FeGaAlSe4 [#82], neutral point defect V_Ga, under gallium-rich conditions / r2SCAN meta-GGA / E_f 2.6 eV
Ta3SiTe6 [Pnma], neutral Te vacancy, Te-rich / r2SCAN+rVV10 / E_f 2.6 eV
CaPtSiO5 [#19], neutral point defect V_O, under oxygen-rich conditions / r2SCAN meta-GGA / E_f 2.6 eV
NiV3O6 [R-3], neutral O vacancy, O-rich / r2SCAN meta-GGA / E_f 4.6 eV
OsPt3Sb3As3Te2 [P21], neutral Sb vacancy, Sb-rich / r2SCAN+rVV10 / E_f 3.7 eV
Sn(TeO3)2 [#205], neutral point defect V_O, under oxygen-rich conditions / r2SCAN meta-GGA / E_f 3.1 eV
MnNiAl2 [#139], neutral point defect V_Mn, under manganese-rich conditions / r2SCAN meta-GGA / E_f -0.2 eV
Zn24S23 [#8], neutral point defect V_Zn, under zinc-rich conditions / r2SCAN meta-GGA / E_f 1.0 eV
HfTaC2 [R-3m], neutral Hf vacancy, Hf-rich / r2SCAN meta-GGA / E_f 5.8 eV
CrVS3 [#11], neutral point defect v_V, under vanadium-rich conditions / r2SCAN meta-GGA / E_f 3.5 eV
Sr3SnSeS3 [Pmn21], neutral Se vacancy, Se-rich / r2SCAN meta-GGA / E_f 2.2 eV
Ag5V2O8 [#81], neutral point defect v_O, under oxygen-rich conditions / r2SCAN meta-GGA / E_f 0.5 eV